Simulation summary

When Cu5AgAu4 in Pmmm is calculated with r2SCAN meta-GGA, the worst-axis ρ0λ is 9.63 ×10⁻¹⁶ Ω m².